DFT results

Mo(NH2)Br2*-to-Mo(HBr)(NH)Br* conversion on Mo/N-terminated beta-Mo2N(001) by r²SCAN+rVV10//rev-vdW-DF2 (remark: this method puts whole depositions too far uphill; the program warned about an electronic state) → ΔE_r (each adsorbed species calculated separately) 1.99 eV
polar orthorhombic (Pca21) ZrO2 with Ga on 6.25% of the cation sites, Sc on 6.25% of the cation sites and compensating vacancies on 3.12% of the O sites, stress-free, one quasi-random Zr28Ga2Sc2O62 cell by r²SCAN+rVV10 (remark: the polar phase is strongly distorted) → mean Bader net atomic charge on gallium 2.00 e, mean Bader net atomic charge on zirconium 2.68 e, mean Bader net atomic charge on scandium 2.11 e, mean Bader net atomic charge on oxygen -1.34 e
monoclinic hafnium oxide, Si_Hf, charge -1, spin 1/2, about C1 symmetry, nucleus: Si with 3 O at 1.67 to 1.70 Å, part of the defect and with the most spin by PBEsol on HSE06 geometries → site spin magnetisation (Voronoi-cell integration) 0.565 electrons
perovskite SrTiO3 with 7 Ba for Sr in 8 formula units, one quasi-random cell, stress-free, space group R3m by HSE06 on r²SCAN+rVV10 geometries (remark: not checked against measurements) → calculated energy band gap 3.81 eV